| Formula | Space group | System | Method | Result | experimental value |
|---|---|---|---|---|---|
| zircon-type scandium orthophosphate | I4_1/amd, No. 141 | Ge_P, 1 in 6 | r2SCAN | lattice constant a 6.617 Å; lattice constant c 5.897 Å; mean distance from the doped site to its 4 nearest neighbours 1.732 Å; change in volume per atom 2.418 % | - |
| perovskite CaNiH3 | - | Mg_Ca, 1 in 8 | PBEsol | lattice constant a 3.460 Å; mean distance from the doped site to its 12 nearest neighbours 2.461 Å; change in volume per atom -1.881 % | - |
| GaAl2N3 | P-3m1, No. 164 | - | PBE | lattice constant a 2.925 Å; lattice constant c 14.36 Å | - |
| SnGeSi10 | Cm, No. 8 | - | r2SCAN | lattice constant a 14.57 Å; lattice constant b 3.906 Å; lattice constant c 9.369 Å | - |
| Fe2Co | Fmmm | - | PBE | lattice constant a 2.834 Å; lattice constant b 4.038 Å; lattice constant c 12.05 Å; density 8.218 g/cm³; mean distance to the nearest neighbour 2.449 Å; shortest distance between two atoms 2.449 Å | - |
| CaC2-type lanthanum carbide | - | - | PBE | lattice constant a 3.948 Å; lattice constant c 6.574 Å; density 5.282 g/cm³; mean distance to the nearest neighbour 1.743 Å; shortest distance between two atoms 1.295 Å | a = 3.939, c = 6.579 Å, density = 5290 kg/m³ (CaC2 type) |
| IrSeTe | R3, No. 146 | Bi_Te (site 2 of 2), 1 in 8 | PBE | lattice constant a 8.982 Å; lattice constant c 10.90 Å; mean distance from the doped site to its 4 nearest neighbours 2.759 Å; change in volume per atom 0.533 % | - |
| KAuF4 (potassium tetrafluoroaurate(III)) | I4/mcm, No. 140 | Se_F, 1 in 16 | PBE | lattice constant a 6.402 Å; lattice constant c 11.58 Å; mean distance from the doped site to its nearest neighbour 2.362 Å; change in volume per atom 6.420 % | - |
| rutile germanium oxide | P4_2/mnm, No. 136 | - | PBE | lattice constant a 4.480 Å; lattice constant c 2.905 Å; density 5.959 g/cm³; mean distance to the nearest neighbour 1.898 Å; shortest distance between two atoms 1.898 Å | a = 4.4, c = 2.87 Å (C4 (rutile) type), density = 6.239 g/cm³ (tetragonal, 298 K) |
| CdCuGe | Ima2, No. 46 | As_Ge, 1 in 8 | PBEsol | lattice constant a 5.052 Å; lattice constant b 6.319 Å; lattice constant c 6.220 Å; mean distance from the doped site to its 4 nearest neighbours 2.621 Å; change in volume per atom 0.200 % | - |
| Mo3VS7Se | P3m1, No. 156 | - | rev-vdW-DF2 | lattice constant a 3.183 Å; lattice constant c 24.57 Å | - |
| CrCoCu | Imm2 | - | PBEsol | lattice constant a 2.487 Å; lattice constant b 3.503 Å; lattice constant c 7.426 Å; density 8.955 g/cm³; mean distance to the nearest neighbour 2.438 Å; shortest distance between two atoms 2.433 Å | - |
| Bi2Sb2S3Te3 | Cm | - | PBE+D3(BJ) | lattice constant a 15.09 Å; lattice constant b 4.068 Å; lattice constant c 9.120 Å; density 6.785 g/cm³; mean distance to the nearest neighbour 2.725 Å; β of the conventional cell 94.06 ° | - |
| ordered Sc0.6Al0.4N | R-3m, No. 166 | - | PBE | lattice constant a 3.085 Å; lattice constant c 37.45 Å | - |
| CdSnP2 | P3m1 | - | PBEsol | lattice constant a 4.144 Å; lattice constant c 6.784 Å; density 4.825 g/cm³; mean distance to the nearest neighbour 2.501 Å; shortest distance between two atoms 2.454 Å | CdSnP2 (chalcopyrite, I-42d): density = 4.85 g/cm³ (298 K, X-ray) |
| SnGe11 | P3m1 | Bi substituting for Ge (site 10 of 11), 1 in 44 | PBE | lattice constant a 4.172 Å; lattice constant c 20.31 Å; mean distance from the doped site to its 4 nearest neighbours 2.752 Å; change in volume per atom 2.015 % | - |
| YRu3B2 | Cmmm | Sr substituting for Y, under -1.6% of biaxial strain in the (10-10) plane, 1 in 6 | LDA | lattice constant a 5.332 Å; lattice constant b 9.581 Å; lattice constant c 2.925 Å; mean distance from the doped site to its 20 nearest neighbours 3.106 Å; change in volume per atom 0.553 % | - |
| ZrTi2N3 | P-3m1, No. 164 | - | PBEsol | lattice constant a 3.061 Å; lattice constant c 7.488 Å; density 6.258 g/cm³; mean distance to the nearest neighbour 2.145 Å; shortest distance between two atoms 2.125 Å | - |
| TaMoSe2Te2 | P1 | Cl substituting for Se (site 3 of 4), 1 in 8 | PBE+D3(BJ) | lattice constant a 3.447 Å; lattice constant b 5.967 Å; lattice constant c 13.57 Å; mean distance from the doped site to its 3 nearest neighbours 2.516 Å; change in volume per atom 0.000 % | - |
| PbGeSi4 | P3m1 | - | PBE | lattice constant a 4.068 Å; lattice constant c 10.06 Å; density 4.515 g/cm³; mean distance to the nearest neighbour 2.418 Å; shortest distance between two atoms 2.350 Å | - |
| 1H-CaAlSi | P-6m2 | Ge substituting for Si, 1 in 8 | r2SCAN | lattice constant a 4.194 Å; lattice constant c 4.413 Å; mean distance from the doped site to its 3 nearest neighbours 2.442 Å; change in volume per atom 0.269 % | - |
| CdTiCl6 | - | two-dimensional structure | PBEsol | lattice constant a 6.431 Å; height between the outermost atoms 2.769 Å | - |
| Ga4P2AsSb | R3m | Si substituting for As, 1 in 4 | PBEsol | lattice constant a 3.976 Å; lattice constant c 39.56 Å; mean distance from the doped site to its 4 nearest neighbours 2.356 Å; change in volume per atom -0.812 % | - |
| W4S4Se3Te | Pm, No. 6 | Cr_W (site 2 of 4), 25% Cr | r2SCAN+rVV10 | lattice constant a 5.585 Å; lattice constant b 3.246 Å; lattice constant c 13.04 Å; mean distance from the doped site to its 6 nearest neighbours 2.393 Å; change in volume per atom -2.196 % | - |